Q: What does RPBE ΔSCF on r²SCAN+rVV10 geometries give for an N atom (in C2H6NSi; bonded to 2 C and Si) of reacted SiH3(NMe2) (split into C2H6NSi (on Ru) and 3 × H (on Ru)) on clean Ru(0001) (0.99 nm⁻² coverage) (remark: its lab check passed, but had no case like this; other products may be lower)?
A: The core-level N 1s binding energy (from the Fermi level, calibrated to one measured line) is 398.43 eV.

Q: What does RPBE ΔSCF on r²SCAN+rVV10 geometries give for an N atom (bonded to C) of gaseous hydrogen cyanide (HCN) (isolated gas-phase molecule)?
A: The core-level N 1s binding energy (from the vacuum level, calibrated to one measured line) is 406.60 eV and the core-level N 1s binding-energy shift (relative to N bonded to 3 H in gaseous NH3) is 1.08 eV.

Task: estimate the PBEsol ΔSCF on r²SCAN+rVV10 geometries result for an N atom (in C9H24HfN3O3; bonded to 2 C and Hf; one of 3 alike) of the adsorbed product of the step O-Hf(NEtMe)3* + O3 → O-Hf(NEtMe)2(NMeCHMe-OOOH)* (earlier: Hf(NEtMe)4 binds at O-H and loses NEtMe as HNEtMe) on (101) face of alpha-cristobalite SiO₂ carrying 4.9 hydroxyls per square nanometre as single silanols (0.61 nm⁻² coverage) (remark: its lab check passed, but had no case like this; the product may have lower forms).
Answer: core-level N 1s binding energy (from the vacuum level of the adsorbate-free surface, calibrated to one measured line) 403.07 eV

Task: estimate the PBEsol ΔSCF on r²SCAN+rVV10 geometries result for an N atom (in C2H6N; bonded to 2 C, and to 2 Mo of the surface) of the adsorbed product of the step Ti(NMe2)4 → Ti(NMe2)3* + NMe2* on clean Mo(110) (0.89 nm⁻² coverage) (remark: its lab check passed, but had no case like this; the product may have lower forms).
Answer: core-level N 1s binding energy (from the Fermi level, calibrated to one measured line) 398.68 eV

Q: What does HSE06 ΔSCF on r²SCAN+rVV10 geometries give for an N atom (bonded to 2 H and C, and to Hf of the surface) of intact adsorbed aniline on non-crystalline HfO₂ carrying 6.7 fluorine atoms per nm² of surface (0.84 nm⁻² coverage) (remark: its lab check passed, but had no case like this; one small patch, and a learned potential made the glass; the surface is metastable, as it has a lower form)?
A: The core-level N 1s binding energy (from the vacuum level of the adsorbate-free surface, calibrated to one measured line) is 406.64 eV.

Q: What does RPBE ΔSCF on r²SCAN+rVV10 geometries give for an N atom (in C6H15InN; bonded to 3 C, and to Cu of the surface) of reacted (3-dimethylaminopropyl)dimethylindium (split into C6H15InN (on Cu) and CH3 (on Cu)) on bare Cu(111) (coverage 1.14 per nm²) (remark: its lab check passed, but had no case like this; other products may be lower)?
A: The core-level N 1s binding energy (from the Fermi level, calibrated to one measured line) is 399.84 eV.

Q: What does RPBE ΔSCF on r²SCAN+rVV10 geometries give for an N atom (bonded to 2 C, and to Ti of the surface) of intact adsorbed pyridine on bare TiN(100) (coverage 0.86 per nm²) (remark: its lab check passed, but had no case like this)?
A: The core-level N 1s binding energy (from the Fermi level, calibrated to one measured line) is 397.84 eV and the core-level N 1s binding-energy shift (relative to the substrate's own line) is 0.62 eV.

Q: What does RPBE ΔSCF on r²SCAN+rVV10 geometries give for an N atom (in C8H22MoN4; bonded to 2 C and Mo, and to W of the surface; N-C 1.45 to 1.47 Å, N-Mo 2.20 Å, N-surface W 2.12 Å) of reacted Mo(NMe2)4 (split into C8H22MoN4 (on W) and 2 × H (on W)) on clean W(110) (0.88 nm⁻² coverage) (remark: its lab check passed, but had no case like this; other products may be lower)?
A: The core-level N 1s binding energy (from the Fermi level, calibrated to one measured line) is 398.69 eV.